DD-PBE0 on HSE06 geometries predicts that Si_Hf-W_Hf in monoclinic HfO2 [P2_1/c] (charge 0, spin 1, about C1 symmetry, nucleus: O with 1 W at 2.03 Å and 2 Hf at 2.05 to 2.14 Å, 2.03 Å from the atom with the most spin) has a ¹⁷O isotropic hyperfine coupling constant of -1.98 MHz, an axial component of the ¹⁷O hyperfine tensor, (A∥ − A_iso)/2 of -2.54 MHz, a ¹⁷O quadrupole coupling constant of 2.18 MHz and a spin density integrated over the atom's Voronoi cell of 0.044 electrons.
HSE06 gives the point defect Hg_Al in alpha-Al2O3 (charge +2, spin 1/2, about C1 symmetry, nucleus: O with 3 Al at 1.84 to 1.96 Å and 1 Hg at 2.10 Å, 4.22 Å from the atom with the most spin) a ¹⁷O isotropic hyperfine coupling constant of -40.3 MHz, an axial component of the ¹⁷O hyperfine tensor, (A∥ − A_iso)/2 of -44.0 MHz, a ¹⁷O quadrupole coupling constant of -5.80 MHz, an EFG asymmetry (Vxx − Vyy)/Vzz of 0.51, a spin density integrated over the atom's Voronoi cell of 0.250 electrons and an atomic s spin population ρs (PAW sphere) of 0.007 electrons.